Simulation summary

SCAN gives W₂Mo₂Te₅SSe₂ in Cm a direction-averaged hole mass mh (harmonic mean) of 1.478 m₀.